Calculated properties

We ran PBEsol on orthorhombic Pt₂InAs (Pmn2₁, No. 31) and found that its density of states within about 0.2 eV of the Fermi energy is 0.286 states/eV per atom.

We ran PBEsol on hexagonal ordered Zr₀.₅Ti₀.₅N (P-6m2, No. 187) (biaxially strained by -1.5% in the (0001) plane) and found that its density of states within about 0.2 eV of the Fermi energy is 0.292 states/eV per atom, its E_strain is 9.486 meV/atom and its mean in-plane stress σ∥ (positive = tensile) is -9.338 GPa.

When C40 VSi₂ (biaxially strained by -3% in the (10-10) plane) is calculated with LDA, the density of states within about 0.2 eV of the Fermi energy is 0.529 states/eV per atom, the E_strain is 36.91 meV/atom and the mean in-plane stress σ∥ (positive = tensile) is -17.07 GPa.

When ω-Ta (P6/mmm) is calculated with RPBE, the density of states within about 0.2 eV of the Fermi energy is 1.051 states/eV per atom and the average vF is 4.458 10⁵ m/s.

We ran PBE on tetragonal Sr₂MoNbO₆ (P4/mmm, No. 123) (lattice parameters set to Sr₂MoVO₆ values) and found that its density of states within about 0.2 eV of the Fermi energy is 0.206 states/eV per atom.

When orthorhombic Fe₃PdB₂ (Fmm2, No. 42) is calculated with PBEsol, the density of states within about 0.2 eV of the Fermi energy is 0.603 states/eV per atom, the spin polarisation of the electronic states near the Fermi level is -19.06 % and the maximum site-projected spin moment is 2.179 Bohr magnetons.

When orthorhombic ordered Si₂.₅Ge₀.₅C₂ (Imm2, No. 44) (biaxially strained by -1.5% in the (001) plane) is calculated with PBEsol, the density of states within about 0.2 eV of the Fermi energy is 0.101 states/eV per atom, the E_strain is 6.284 meV/atom and the mean in-plane stress σ∥ (positive = tensile) is -5.248 GPa.

We ran PBEsol+D3 on trigonal CuAuO₂ (P-3m1, No. 164) and found that its density of states within about 0.2 eV of the Fermi energy is 0.916 states/eV per atom and its average vF is 2.186 10⁵ m/s.

We ran optB88-vdW on orthorhombic ordered Ta₀.₅Nb₀.₅N (Pmmn, No. 59) (under 10 GPa pressure) and found that its density of states within about 0.2 eV of the Fermi energy is 0.411 states/eV per atom.

We ran r2SCAN on hexagonal WReS₄ (P-6m2, No. 187) and found that its density of states within about 0.2 eV of the Fermi energy is 0.381 states/eV per atom, its spin polarisation of the electronic states near the Fermi level is 69.83 % and its maximum site-projected spin moment is 0.787 Bohr magnetons.

When orthorhombic RhCuAl (Fmmm, No. 69) is calculated with PBE (remark: doubtful), the density of states within about 0.2 eV of the Fermi energy is 0.615 states/eV per atom.

We ran PBEsol on NaTl-type LiZn (Fd-3m, No. 227) and found that its density of states within about 0.2 eV of the Fermi energy is 0.304 states/eV per atom and its average vF is 10.21 10⁵ m/s.